First-principles data

Compound	Symmetry	Case	Theory	Result	lab value
Lu2C3N6	R32	+1.5% biaxial strain in the (10-10) plane	r2SCAN	lowest optical phonon at the zone centre (negative if imaginary) 86.96 cm⁻¹; mean electronic relative permittivity 3.671; long-wavelength refractive index (mean over directions) 1.916	-
BaPdNiAl	#160	-	PBEsol	volume 21.9 Å³/atom	-
stannite Cu2ZnSiS4	I-42m	-	HSE06	computed band gap 2.55 eV	Cu2ZnSiS4 (orthorhombic, wurtzite-derived, Pmn21): band gap = 2.94 eV
ordered Rb0.5K0.5MgSb	#99	-	PBEsol	formation energy -0.59 eV/atom	-
Zr2Co2NiPd	C2/m	-	HSE06	computed band gap 0.00 eV	-
TaPt3	#221	-	LDA	lowest optical phonon at the zone centre (negative if imaginary) 106.4 cm⁻¹	-
TaVSn	Imma	-	r2SCAN+SOC	density of states within about 0.2 eV of the Fermi level 0.646 states/eV per atom	-
BaLaPd2Ga2	#164	-	SCAN+rVV10	density of states within about 0.2 eV of the Fermi level 0.722 states/eV per atom	-